{"compound": "wurtzite GaN", "space_group": "P63mc", "system": "interstitial Mo, charge +2, spin 1, about Cs symmetry, nucleus: Ga with 4 N at 1.83 to 2.06 Å and 1 Mo at 2.43 Å, 2.43 Å from the atom with the most spin, mean of 2 alike", "method": "PBEsol on HSE06 geometries", "⁶⁹Ga quadrupole coupling constant [MHz]": -59.2, "atomic spin population (Voronoi partitioning) [electrons]": 0.029}